Calculated properties

DFT (r2SCAN) predicts that trigonal Ag6Al7O12 (space group P-31m) has a formation energy from the elements of -2.29 eV per atom.